Calculated properties

r²SCAN predicts that MgHg2S3 [Cmc21, no. 36] has a formation energy from the elements of -0.68 eV per atom. r²SCAN predicts that Hg4Zn3Cd3S6Te4 [Cm, no. 8] has a formation energy from the elements of -0.48 eV per atom. r²SCAN predicts that BeP2 [P41212, no. 92] has a formation energy from the elements of -0.38 eV per atom. GGA-PBEsol predicts that Ti3Co3Ni2Al2 [C2/m, no. 12] has a formation energy from the elements of -0.54 eV per atom. AM05 gives Sr2SnBiO6 [Fm-3m, no. 225] (remark: doubtful: it includes the strain energy of another functional's geometry) a formation energy from the elements of -1.86 eV per atom. AM05 gives Sc2CuGa2 [C2/m, no. 12] (remark: doubtful: it includes the strain energy of another functional's geometry) a formation energy from the elements of -0.55 eV per atom. HSE06+D3(BJ) predicts that MgV2O2F8 [C2/m, no. 12] (remark: doubtful: it includes the strain energy of another functional's geometry) has a formation energy from the elements of -2.94 eV per atom. GGA-PBEsol predicts that BaTa2As2O11 [R-3m, no. 166] has a formation energy from the elements of -2.28 eV per atom. HSE predicts that Pt5Zn4Ga [P4/mmm, no. 123] (remark: doubtful: it includes the strain energy of another functional's geometry) has a formation energy from the elements of -0.73 eV per atom. r2SCAN+rVV10 gives Pb3Sn3S2Se4 [P-3m1, no. 164] (remark: doubtful: it includes the strain energy of another functional's geometry) a formation energy from the elements of -0.58 eV per atom. r2SCAN+rVV10 gives Rb5AuO2Te [P4/mmm, no. 123] (remark: doubtful: it includes the strain energy of another functional's geometry) a formation energy from the elements of -1.20 eV per atom. PET-MAD-S 1.6 (machine-learned potential) predicts that BaMg2PtAu [I4mm, no. 107] has a formation energy from the elements of -0.77 eV per atom. r²SCAN predicts that MgS2 [Pa-3, no. 205] has a formation energy from the elements of -1.13 eV per atom. r²SCAN predicts that Zn3HgS2Se2 [C2, no. 5] (remark: doubtful: it includes the strain energy of another functional's geometry) has a formation energy from the elements of -0.75 eV per atom. BEEF-vdW gives ZrAu2 [I4/mmm, no. 139] (remark: doubtful: it includes the strain energy of another functional's geometry) a formation energy from the elements of -0.51 eV per atom. PET-OMat-S (machine-learned potential) predicts that Zr6IrCu5 [Cmmm, no. 65] has a formation energy from the elements of -0.27 eV per atom. r²SCAN gives Na2ScO6I [R-3] a formation energy from the elements of -1.84 eV per atom. HSE gives La2Ru2Ga [C2/c, no. 15] a formation energy from the elements of -0.48 eV per atom. MACE-MPA-0 (machine-learned potential) gives Ta4IrRhNi16 [P-1, no. 2] a formation energy from the elements of -0.27 eV per atom. GGA-PBEsol predicts that Fe8Ir [I4/mmm, no. 139] has a formation energy from the elements of 0.00 eV per atom. PET-OMat-S (machine-learned potential) gives MgCo4Ge6 [I-42m] a formation energy from the elements of -0.23 eV per atom. PET-OMAD-S (machine-learned potential) gives Hg2Zn3Cd5S4Se6 [Cm, no. 8] a formation energy from the elements of -0.53 eV per atom. r²SCAN predicts that Ba8Rh2AsP [P-1, no. 2] (remark: doubtful: it includes the strain energy of another functional's geometry) has a formation energy from the elements of -0.62 eV per atom. TM predicts that zircon-type ScVO4 has a formation energy from the elements of -2.95 eV per atom.